| Formula | System | Method | Remark | Result |
|---|---|---|---|---|
| OH-covered wurtzite CoO(0001) (5.7 bridging OH/nm²) as a model for the native oxide on Co | reaction O-H* + Hf(NMe2)4 → O-Hf(NMe2)3* + HNMe2 (Hf(NMe2)4 = tetrakis(dimethylamido)hafnium) at a full inhibitor layer of bis(dimethylamino)dimethylsilane (bound by SiMe2(NMe2)2 + H* → SiC4H12N* + C2H7N; 2.8 per nm²), cell footprint 1.40 nm² | optB88-vdW//r2SCAN+rVV10 | not checked against measurements; from a constrained structure, not a true saddle; this method nearly closes the oxide's gap | transition-state level, with the zero of energy at the separated reactants 5.05 eV; activation barrier from the adsorbed state 5.90 eV |
| disordered RuO2 layer on Ru(0001), with 3.8 OH per nm² (a model of ruthenium's native oxide) | tricarbonyl(trimethylenemethane)ruthenium adsorbed on a full inhibitor layer of acetylacetone (enol) (bound by Hacac + OH* → C5H7O2* + H2O; 2.5 per nm²), less one molecule per cell,, cell footprint 1.57 nm² | transition-state theory on rev-vdW-DF2//r2SCAN+rVV10 | not checked against measurements; its electronic state is in doubt; one patch of a glass that a learned potential made; with estimated vibrations | Arrhenius E_des for intact molecular desorption at 250 °C 0.68 eV; log10(k_des/s⁻¹) for molecular desorption at 150 °C 9.5; log10(k_des/s⁻¹) for molecular desorption at 250 °C 11.0; log10(k_des/s⁻¹) for molecular desorption at 350 °C 12.1 |
| bare Ru(0001) | reaction Si(OH)(OtBu)3 → C12H27O4Si* + H* (by O-H scission; Si(OH)(OtBu)3 = tris(tert-butoxy)(hydroxy)silane) at a full inhibitor layer of butanethiol (bound by BuSH → C4H9S* + ½ H2; 5.7 per nm²), less one molecule per cell,, 1.57 nm² cell, gas at 10 Pa | transition-state theory on optB88-vdW//r2SCAN+rVV10 | not checked against measurements; a structure isn't fully relaxed; a surface atom is drawn up, over an unknown barrier; from a constrained structure, not a true saddle; the inhibitors move aside, over an unknown barrier; with estimated vibrations | Arrhenius activation energy of the surface reaction starting from the adsorbed state at 250 °C 5.84 eV; log10 k_fwd (k_fwd in s⁻¹, adsorbed reactant) at 250 °C -42.8; log10 of the reactive sticking coefficient at 250 °C -53.5 |
| bare W(110) | reaction HfCl4 → HfCl3* + Cl* at a full inhibitor layer of (tert-butyl)(dimethylamino)dimethylsilane (bound by SiMe2(tBu)(NMe2) → SiC8H20N* + ½ H2; 2.0 per nm²), less one molecule per cell,, 1.48 nm² cell, gas at 10 Pa | transition-state theory on optB88-vdW//r2SCAN+rVV10 | not checked against measurements; with estimated vibrations | Arrhenius activation energy of the surface reaction starting from the adsorbed state at 250 °C 0.59 eV; log10 k_fwd (k_fwd in s⁻¹, adsorbed reactant) at 250 °C 7.4; log10 of the backward rate constant (s⁻¹) at 250 °C 12.1; log10 of the gross forward rate per site in s⁻¹ at 250 °C, not corrected for the reverse reaction 4.1 |
| pristine TiN(100) | reaction [C8H17S]* + MoO2Cl2 → Cl* + [C8H17S]MoO2Cl* at a full inhibitor layer of 1-octanethiol (bound by OctSH → C8H17S* + ½ H2; 5.6 per nm²), less one molecule per cell,, 1.78 nm² slab cell, gas phase at 10 Pa | transition-state theory on rev-vdW-DF2//r2SCAN+rVV10 | not checked against measurements; from a constrained structure, not a true saddle; the reference layer relaxed to a lower form; the top may be a constrained point on the way into the layer; the top of the way in, as none of the reaction's own was located; with estimated vibrations | Arrhenius activation energy of the surface reaction starting from the adsorbed state at 400 °C 0.60 eV; log10 k_fwd (k_fwd in s⁻¹, adsorbed reactant) at 400 °C 7.7; log10 of the reactive sticking coefficient at 400 °C -6.9 |
| hydroxylated monoclinic HfO2(-111), with 2.3 terminal OH and 2.3 bridging OH per nm² | tricarbonyl(trimethylenemethane)ruthenium adsorbed on a full inhibitor layer of (dimethylamino)trimethylsilane (bound by SiMe3(NMe2) + H* → SiC3H9* + C2H7N; 3.1 per nm²), 1.31 nm² cell | HSE06-D3(BJ)//r2SCAN+rVV10 | not checked against measurements | adsorption energy for molecular (undissociated) adsorption, negative if favorable -0.47 eV |
| Cu (111), bare | reaction [C5H7O2]* + HfCp(OMe)3 → OMe* + [C5H7O2]Hf(C5H5)(OMe)2* (HfCp(OMe)3 = (cyclopentadienyl)trimethoxohafnium) at a full inhibitor layer of acetylacetone (enol) (bound by Hacac → C5H7O2* + ½ H2; 2.7 per nm²), cell footprint 1.48 nm² | r2SCAN+rVV10 | an unconfirmed saddle | transition-state Hf-O distance of the reacting pairs, shorter of the two 2.11 Å; TS Hf···O distance, longer reacting contact 3.14 Å; TS bond length of the reacting O–Cu pair 1.94 Å |
| hydroxylated wurtzite ZnO(0001), with 5.6 bridging OH per nm² | reaction HfCl4 → HfCl3* + Cl* at a full inhibitor layer of aniline (bound by aniline + OH* → C6H6N* + H2O; 4.9 per nm²), less one molecule per cell,, 1.44 nm² cell, gas at 10 Pa | transition-state theory on optB88-vdW//r2SCAN+rVV10 | not checked against measurements; from a constrained structure, not a true saddle; the polar slab has an unscreened field; the top may be a constrained point on the way into the layer; with estimated vibrations | Arrhenius activation energy of the surface reaction starting from the adsorbed state at 250 °C 1.09 eV; log10 k_fwd (k_fwd in s⁻¹, adsorbed reactant) at 250 °C 1.1; log10 of the reactive sticking coefficient at 250 °C -9.5 |
| silicon (100) surface, 2×1 dimer reconstruction, with one hydrogen atom on each dimer atom | reaction Mo(NtBu)2(NMe2)2 → MoC12H30N4(H)* (in which the surface's Si-H bond parts, with what it took from the surface in brackets; Mo(NtBu)2(NMe2)2 = bis(tert-butylimido)bis(dimethylamido)molybdenum), 2.36 nm² slab cell, gas phase at 10 Pa | transition-state theory on optB88-vdW//r2SCAN+rVV10 | r2SCAN+rVV10 missed its lab check on sticking probabilities; from a constrained structure, not a true saddle; other bonds change too; the product can fall back, so it assumes a further step that takes 1 s; with estimated vibrations | lg(r_net / s⁻¹) per site, competing pathways excluded, T = 150 °C -8.6; lg(r_net / s⁻¹) per site, competing pathways excluded, T = 250 °C -9.9; lg(r_net / s⁻¹) per site, competing pathways excluded, T = 350 °C -10.8; lg(r_net / s⁻¹) per site, competing pathways excluded, T = 450 °C -11.4 |
| amorphous SiO2 film surface with an areal OH density of 4.1/nm² | bis(1-dimethylamino-2-propoxo)copper adsorbed, cell footprint 1.45 nm² | transition-state theory on rev-vdW-DF2//r2SCAN+rVV10 | not checked against measurements; one patch of a glass that a learned potential made; the slab has a lower form | Arrhenius E_des for intact molecular desorption at 250 °C 1.88 eV; log10(k_des/s⁻¹) for molecular desorption at 150 °C -2.4; log10(k_des/s⁻¹) for molecular desorption at 250 °C 1.9; log10(k_des/s⁻¹) for molecular desorption at 350 °C 4.8; log10(k_des/s⁻¹) for molecular desorption at 450 °C 6.9 |
| pristine TiC(100) | reaction HfCp(NMe2)3 → Hf(NMe2)3* + C5H5* (HfCp(NMe2)3 = (cyclopentadienyl)tris(dimethylamido)hafnium), 1.21 nm² slab cell, gas phase at 10 Pa | transition-state theory on rev-vdW-DF2//r2SCAN+rVV10 | this method missed its lab check on sticking probabilities; a higher saddle may lie on the way; a structure isn't fully relaxed; the saddle covers only part of the step; with estimated vibrations | log10 k_fwd (k_fwd in s⁻¹, adsorbed reactant) at 250 °C 2.6 |
| Mo native oxide, modeled as a-MoO3 with 4.1 OH/nm² | reaction O-H* + MoCl5 → O-MoCl4* + HCl at a full inhibitor layer of bis(dimethylamino)dimethylsilane (bound by SiMe2(NMe2)2 + H* → SiC4H12N* + C2H7N; 2.0 per nm²), cell footprint 1.46 nm² | rev-vdW-DF2//r2SCAN+rVV10 | not checked against measurements; a structure isn't fully relaxed; from a constrained structure, not a true saddle; its electronic state is in doubt; one patch of a glass that a learned potential made | activation barrier from the adsorbed state 0.63 eV |
| amorphous Si3N4 surface with 4.3 F atoms and 4.3 NH groups per nm² | reaction N-H* + Ru(EtCp)2 → N-Ru(EtCp)* + EtCpH (Ru(EtCp)2 = bis(ethylcyclopentadienyl)ruthenium), 1.16 nm² slab cell, gas phase at 10 Pa | transition-state theory on HSE06-D3(BJ)//r2SCAN+rVV10 | r2SCAN+rVV10 missed its lab check on sticking probabilities; crowded by its periodic images; its edge-sharing tetrahedra may be unusually reactive; one patch of a glass that a learned potential made; the product can fall back, so it assumes a further step that takes 1 s; the slab has a lower form | lg(r_net / s⁻¹) per site, competing pathways excluded, T = 150 °C -22.4; lg(r_net / s⁻¹) per site, competing pathways excluded, T = 250 °C -17.3; lg(r_net / s⁻¹) per site, competing pathways excluded, T = 350 °C -14.1; lg(r_net / s⁻¹) per site, competing pathways excluded, T = 450 °C -12.1 |
| bare Mo(110) | inhibitor layer of 1-hexene (bound by BuCHCH2 → BuCHCH2*), 1.54 nm² cell | optB88-vdW//r2SCAN+rVV10 | r2SCAN+rVV10 missed its lab check on layers' densities and losses; another form of the layer is likelier | saturation coverage θ_sat (filled until no sites remain or further molecules gain over 0.7 eV less than the first) 3.9 molecules per nm² |
| amorphous Al2O3 with a surface F density of 7.2 nm⁻² | reaction F* + HfCl4 → Cl* + HfFCl3 at a full inhibitor layer of (dimethylamino)trimethylsilane (bound by SiMe3(NMe2) → SiMe3(NMe2)*; 0.9 per nm²), cell footprint 1.11 nm² | HSE06-D3(BJ)//r2SCAN+rVV10 | not checked against measurements; from a constrained structure, not a true saddle; one patch of a glass that a learned potential made; the slab has a lower form | transition-state level, with the zero of energy at the separated reactants -0.86 eV; activation barrier from the adsorbed state 0.64 eV; TS energy on the inhibited surface relative to that on the uninhibited surface, each at its best site -0.04 eV |
| clean distorted cubic-phase TaN(100) | 3-hexyne adsorbed, cell footprint 1.54 nm² | transition-state theory on rev-vdW-DF2//r2SCAN+rVV10 | not checked against measurements; a structure isn't fully relaxed; its electronic state is in doubt; the ideal slab's distortion is peculiar to this cell | Arrhenius E_des for intact molecular desorption at 250 °C 2.01 eV; log10(k_des/s⁻¹) for molecular desorption at 150 °C -5.8; log10(k_des/s⁻¹) for molecular desorption at 250 °C -1.2; log10(k_des/s⁻¹) for molecular desorption at 350 °C 1.9; log10(k_des/s⁻¹) for molecular desorption at 450 °C 4.1 |